Within dielectric-dependent r²SCAN hybrid on r²SCAN geometries, B substituting for Si at the interstitial-type Frank partial in Si (#227) (Burgers vector 1/3⟨111⟩, line along ⟨110⟩, fault plane (111), core structure: 5/7 ring, with every atom fourfold, one defect per 15.4 Å of line) (remark: the same calculation in r2SCAN missed its lab check; may be wrong, to judge by measurements) is found to have a defect–dislocation binding energy for q = -1, positive for attraction of 0.72 eV.